DFT (PBEsol) predicts that Fe2Co2Ni3Pt [I4mm] has a formation enthalpy of -0.04 eV per atom.

MACE-MPA-0+D3(BJ) (machine-learned potential) gives a two-dimensional crystal of trigonal BiSbI6 [P312] (1-layer-thick film) a formation enthalpy of -0.70 eV per atom.